HISS+SOC predicts that BaCaPb4 (space group Pnma) (+4.5% biaxial strain in the (010) plane) has a calculated energy band gap of 0.00 eV.

GGA-PBEsol gives Ti4Nb3Ge4 (space group Immm, #71) (at the lattice parameters of Nb3Co4Ge4) a calculated energy band gap of 0.00 eV.